Computed values

1. low-density a-InGaZnO<sub>4</sub> model with ρ = 4.75 g·cm⁻³, O atom (bonded to 2 In and 2 Zn; to 1 In and 2 Zn without the defect; 2.78 Å from the defect) at an O vacancy holding one H (charge -1; as H on metal; the missing O was bonded to 3 In; nearest metals In at 2.0 Å, In at 2.6 Å, In at 2.9 Å, Zn at 3.1 Å and In at 3.6 Å): r²SCAN (remark: such values missed their lab check; a learned potential made the glass; metals trap two of the electrons, and in HSE06 such forms are almost never as stable as charge +1; the sign means little, as η is near 1) nuclear quadrupole coupling constant C_Q of ¹⁷O 1.67 MHz, electric field gradient asymmetry parameter 0.99
2. gaseous AlF2(NH2), name: amidodifluoroaluminium: r2SCAN-D4//ωB97X-D3(BJ) (remark: this method's mean absolute error is over its lab check's limit) vertical ionization energy 10.61 eV
3. CaPtGa in Pnma, r2SCAN structure, axes b < a < c: r2SCAN + Boltzmann transport with a constant mean free path (remark: this method missed its lab check; the mean Hall coefficient's sign depends on the scattering that is assumed; the bands' parts of the mean Hall coefficient nearly cancel, so unequal scattering could change even its sign; so anisotropic that a polycrystal's value can lie far from the mean) ordinary Hall coefficient for B ∥ a and ω<sub>cτ</sub> ≪ 1 at 295 K (R<sub>H</sub> < 0 for electrons) 1.31 ×10⁻¹⁰ m³/C, ordinary R<sub>H</sub> at 295 K (H ∥ b, low-field limit, negative if electron-like) -2.57 ×10⁻¹⁰ m³/C, initial slope dρ_H/dB of the ordinary Hall resistivity at 295 K for B ∥ c (negative if electron-like) 0.831 ×10⁻¹⁰ m³/C, directionally averaged low-field Hall coefficient R<sub>0</sub> at T = 295 K -0.145 ×10⁻¹⁰ m³/C
4. antiferrodistortive strontium titanate, vacancy–vacancy complex (V<sub>Sr</sub>–V<sub>O</sub>), charge +1, spin 1/2, on the O site with 4 Sr and 2 Ti at a mean 2.49 Å, about C1 symmetry, nucleus: Sr with 11 O at 2.58 to 2.82 Å, 2.58 Å from the atom with the most spin: DD-PBE0 on HSE06 geometries (remark: this charge is never the stable one; some of the distortion may be the host's own) C<sub>Q</sub>(⁸⁷Sr) -22.4 MHz, Voronoi atomic spin population ρ -0.003 electrons
5. surface reaction BOC(CF<sub>3</sub>)(CHC(CF<sub>3</sub>)(O))(ads) → hfac(ads) + B(ads) on Cu(111), hfac: hexafluoroacetylacetonate: r2SCAN+rVV10//rev-vdW-DF2 (remark: not checked against measurements) reaction energy at infinite separation of the adsorbed species 1.41 eV
6. Ba3 Pb5 in Cmcm, r2SCAN-relaxed structure, b < a < c: PBEsol a-axis ρ₀λ figure of merit in the constant-mean-free-path approximation 46.1 ×10⁻¹⁶ Ω m², resistivity–mean free path product for transport along b, constant-λ approximation 34.0 ×10⁻¹⁶ Ω m², c-axis ρ₀λ figure of merit in the constant-mean-free-path approximation 38.1 ×10⁻¹⁶ Ω m², resistivity-mean free path product ρλ in the constant-λ approximation (from the orientationally averaged conductivity) 38.8 ×10⁻¹⁶ Ω m²
7. the gas-phase dissociation OsOF3 → OsF3 + O: PBE0-D3(BJ)//ωB97X-D3(BJ) (remark: not checked against measurements) bond strength (BDE, 0 K) 5.24 eV
8. monoclinic gallium oxide, Ga-site P, tetrahedral Ga site, +2 charge state, free-carrier scattering neglected, directionally averaged: r2SCAN + T-matrix and Boltzmann transport (remark: this method missed its lab check on dopants that give free carriers; the defect's scattering is probably a little low) critical defect concentration for a 10% drop in κ<sub>L</sub> at 300 K 5.2e+19 cm^-3, critical defect concentration for a 50% drop in κ<sub>L</sub> at 300 K 9.2e+20 cm^-3
9. amorphous Si<sub>3</sub>N<sub>4</sub> with surface densities of 4.3 NH<sub>2</sub> and 4.3 NH per nm², RuO4 adsorbed on a full inhibitor layer of acetic acid (bound by AcOH + NH2* → C2H3O2* + NH3; 4.3 per nm²), at a gas pressure of 10 Pa, in a 1.16 nm² simulation cell: transition-state theory on HSE06-D3(BJ)//r2SCAN+rVV10 (remark: not checked against measurements; one patch of a glass that a learned potential made; the slab has a lower form; with estimated vibrations) log₁₀ of the equilibrium fractional surface coverage of the undissociated molecule at 250 °C, reactions excluded -5.9
10. α-alumina in R-3c, Al-site Ir, N↑ − N↓ equivalent to 1 μB at q = -3 and 0 μB at q = -4: r²SCAN (remark: one charge is never the lowest (negative U); an unsure charge correction; one vibration describes it poorly; such barriers missed their lab check, and real ones can be far lower) classical thermal barrier for electron capture from the 1D configuration-coordinate model, starting charge state -3 0.05 eV, non-radiative electron-capture barrier by Marcus theory, starting from charge state -3 0.01 eV, nonradiative hole capture barrier in the Marcus approximation, charge state -4 before capture 1.95 eV
11. polar orthorhombic (Pca21) HfO2 with N on 3.12% of the anion sites and compensating vacancies on 1.56% of the O sites, stress-free, Hf32O61N2 cell: r²SCAN (remark: not checked against measurements) average high-frequency dielectric constant ε<sub>∞</sub> 4.78
12. Ni/Si-terminated NiSi(111) with adsorbed CH<sub>3</sub>NC(CH<sub>3</sub>)NCH<sub>2</sub>: detailed balance with unit sticking on rev-vdW-DF2 (remark: this method missed its lab check on binding energies) log10 of the desorption rate constant in s⁻¹ at 200 °C -13.8, log10 of the desorption rate constant in s⁻¹ at 300 °C -8.0, log10 of the desorption rate constant in s⁻¹ at 400 °C -3.9
13. second intermediate in the aqueous cleavage of the Si-N bond of Si(NH2)2-NH in the ring Si(NH2)2NH(SiH2NH) (a cluster model of silicon nitride) by water (helped by H3PO4), 3 further explicit waters, etchant at 1 mol/L, associative path; at this point: adduct: B3LYP-D4/C-PCM Si–N distance to the leaving group 2.077 angstrom, new Si–O bond length 1.659 angstrom, angle of the new bond relative to the bond to the leaving group 94 °
14. dissociation of adsorbed SiBr<sub>2</sub>CH<sub>3</sub> into SiBrCH<sub>3</sub>* and Br* on Si-terminated t-MoSi<sub>2</sub>(112) (tetragonal): rev-vdW-DF2 (remark: this method missed its lab check) forward activation barrier from the adsorbed reactant 0.49 eV
15. e + PtBr(CO) → Br + Pt(CO)+ + 2e (dissociative ionization, gas phase): r2SCAN-D4//ωB97X-D3(BJ) (remark: not checked against measurements) thermodynamic threshold (T = 0 K) 12.14 eV
16. NiSi<sub>2</sub> (nickel disilicide), {100}-microfaceted close-packed step (A step) on the (111) surface, fluorite-type, stepped (335) surface, no reconstruction, full Si-Ni-Si terrace termination, terrace width = 12.1 Å, step height = 1 layer, minimum-energy edge (PBEsol, mid-range μ), CN_min = 5 (Si), stoichiometric: PBEsol (remark: such dipoles came out smaller than the few measured ones) step dipole moment per repeat unit (positive when it reduces the work function) -0.319 D
17. Si(100)-(2×1), with one H on each dimer atom, band of the Si-H stretch of SiH bonded to three Si (2 modes per cell) at the reacting site before the step Si-H* + MoO2Cl2 → Si-MoO2Cl* + HCl, 1.2 nm² cell: r2SCAN+rVV10 average interatomic distance in the bonds that stretch 1.493 angstrom, longitudinal interatomic force constant (Cartesian IFC) of the bond 16.1 eV/Å²
18. ZrO<sub>2</sub> (Pca2₁) doped with Ge at 6.25% of the cation sublattice, (111) layer strained biaxially by +1%, random alloy modelled by a single Zr<sub>30</sub>Ge<sub>2</sub>O<sub>64</sub> SQS, no domain walls, long axis as 1 and polarization direction as 3, fluorite taken as the nonpolar reference: r2SCAN+rVV10 clamped-ion piezoelectric constant e33 0.57 C/m2, e33, ionic part -2.51 C/m2, elastic stiffness coefficient C33, clamped-ion contribution 428 GPa
19. NH3 adsorbed on GaN(0001), with three Cl for every four top Ga atoms, coverage 0.95 per nm², intact: r2SCAN+rVV10 (remark: not checked against measurements; distant slab atoms move, so it may depend on the cell's size; the slab has an unscreened polarization field; at best metastable, as a reacted form is lower in r2SCAN+rVV10) ΔE<sub>ads</sub> (negative means binding) -1.41 eV
20. amorphous SiO<sub>2</sub> with 4.1 OH/nm², reaction O-H* + HfCp2Cl2 → O-Hf(C5H5)Cl2* + CpH (HfCp2Cl2 = dichlorobis(cyclopentadienyl)hafnium), 1.45 nm² supercell: optB88-vdW//r2SCAN+rVV10 (remark: r2SCAN+rVV10 missed its lab check on barriers; a higher saddle may lie on the way; one patch of a glass that a learned potential made; the adsorbed and transition states count from slightly different forms of the surface; the slab has a lower form) activation barrier from the adsorbed state 1.47 eV
21. SiH<sub>4</sub>(ads) → SiH<sub>3</sub>(ads) + H(ads) on C54 TiSi<sub>2</sub>(111) (Si termination, N(CH<sub>3</sub>)<sub>2</sub> precoverage 3.7 nm⁻²), surface cell area 1.36 nm²: harmonic transition-state theory on r2SCAN+rVV10//rev-vdW-DF2 (remark: the same calculation in rev-vdW-DF2 missed its lab check on clean surfaces' barriers; the barrier may be far too high, as the top wasn't joined to the reactant; no saddle, as the path falls straight to the products) log10 of the site-normalized backward rate constant in s⁻¹ at unit coverages, 300 °C 5.9, log10(s<sub>r</sub>) at 300 °C, with s<sub>r</sub> the reactive sticking coefficient without blocking by the layer -4.9
22. acetic acid attack in water that cleaves the Mo–O bond of a MoO<sub>2</sub>(OH)-OMoO<sub>2</sub>OH cluster used to model MoO<sub>3</sub>, extra explicit waters: 3, etchant: 1 M, path: new group binds to the metal first: B3LYP-D4/C-PCM (remark: this method missed its lab check; rough, as its top isn't a saddle; B3LYP-D4 and ωB97M-V disagree, so the saddle may be misplaced; the metal has fewer neighbors than in many solids, so may react far more easily than its film; the metal may hold too few waters; ωB97M-V's barriers on metals are below measured ones; forms with a further bridge, which can be much lower, were left out) free energy rise between the two structures that determine the ωB97M-V barrier (25 °C) 28.2 kJ/mol
23. rock salt GaN with Er on 41.7% of the cation sites, stress-free, one quasi-random Ga28Er20N48 cell: LDA (remark: not checked against measurements) lattice constant a 4.519 angstrom
24. monoclinic P21/c Hf<sub>0.5</sub>Zr<sub>0.5</sub>O<sub>2</sub> with 6.25% cation-site La doping and 1.56% of O sites vacant for charge compensation, coherent with the (001) plane of the polar phase at -2% biaxial strain, in its own most stable orientation, one SQS supercell (Hf<sub>15</sub>Zr<sub>15</sub>La<sub>2</sub>O<sub>63</sub>): r²SCAN (remark: not checked against measurements) energy relative to the polar orthorhombic Pca2_1 film -16.5 meV per formula unit
25. gas-phase ion-pair formation e⁻ + Ta(NMe2)2 → Ta(NMe2)⁺ + NMe2⁻ + e⁻: PBE0-D3(BJ)//ωB97X-D3(BJ) (remark: not checked against measurements; a ground state's spin is unsure) thermodynamic threshold (T = 0 K) 9.78 eV
26. TiN(111), with a full layer of F in the places of the next N versus amorphous Si3N4 with 4.3 NH2 and 4.3 NH per nm², initial uptake of MoF6 with no inhibitor, under 10 Pa of precursor: transition-state theory on optB88-vdW//r2SCAN+rVV10 (no better than guessing on published processes) (remark: r2SCAN+rVV10 missed its lab check on sticking probabilities; first steps on ideal surfaces, not a film's selectivity; one patch of a glass that a learned potential made; the slab has a lower form; this approach missed its lab check on selectivity) log10 of the uptake rate on F-covered TiN over that on Si3N4 (250 °C) 0.5
27. Al1 C1 Ta2 in P6<sub>3</sub>/mmc: r²SCAN mean net Bader charge per Ta atom 0.97 e, mean net Bader charge per Al atom -0.05 e, mean net Bader charge per C atom -1.90 e
28. first transition state for Ge-Si bond cleavage by F⁻ in the SiGe cluster model Ge(SiH<sub>3</sub>)(OH)<sub>2</sub>-SiH<sub>3</sub> in water, 1 further explicit water, etchant at 1 mol/L, associative path; at this point: Ge-F forms: B3LYP-D4/C-PCM Ge–Si distance to the leaving group 2.405 angstrom, imaginary frequency (absolute value) 54 cm^-1, bond-forming Ge–F distance 2.822 angstrom, angle between the incoming and leaving groups at the reaction center 88 °
29. free-standing brookite TiO<sub>2</sub> nanosheet with (111) faces and 2 cation layers, 9.2 x 5.4 x 5.1 Å reference cell for hkl, uncovered surfaces: r2SCAN+rVV10 (remark: not checked against measurements) cation interlayer distance d_1,2, counted from the higher-vacuum-level face 3.409 angstrom
30. amorphous WO<sub>3</sub> surface bearing 4.1 OH groups per square nanometer, a model of the native oxide on W metal, reaction O-H* + HfCl4 → O-HfCl3* + HCl at a full inhibitor layer of (dimethylamino)trimethylsilane (bound by SiMe3(NMe2) + H* → SiC3H9* + C2H7N; 2.7 per nm²), at a gas pressure of 10 Pa, in a 1.46 nm² simulation cell: transition-state theory on optB88-vdW//r2SCAN+rVV10 (remark: not checked against measurements; from a constrained structure, not a true saddle; one patch of a glass that a learned potential made; the true top may be higher; with estimated vibrations) log10 of the net rate per site in s⁻¹ at 150 °C, for this reaction in the absence of competing ones -16.0, log10 of the net rate per site in s⁻¹ at 250 °C, for this reaction in the absence of competing ones -13.1, log10 of the net rate per site in s⁻¹ at 350 °C, for this reaction in the absence of competing ones -11.1
31. gas-phase reaction GeMe3(dmp) → GeMe3 + dmp, dmp: 3-dimethylaminopropyl: a collision-limit estimate on ωB97M-V//PBE0-D3(BJ) (remark: not checked against measurements) log10 of an upper bound on the high-pressure rate constant in s⁻¹ at 200 °C -15.3, log10 of an upper bound on the high-pressure rate constant in s⁻¹ at 300 °C -9.0, log10 of an upper bound on the high-pressure rate constant in s⁻¹ at 400 °C -4.6
32. aq. HO<sub>2</sub>⁻ oxidation of SiH<sub>3</sub>-GeH<sub>3</sub> (Si-Ge bond, cluster model for SiGe), microsolvated by 3 additional H2O, c(etchant) = 1 mol/L, oxidation in multiple steps: ωB97M-V/C-PCM//B3LYP-D4 (remark: this method missed its lab check; the change with temperature is unreliable; ωB97M-V's barriers for Ge and SiGe are far above those from measured etch rates) log10(k<sub>Eyring</sub>/s⁻¹) per bond at 80 °C with 1 mol/L etchant 5.6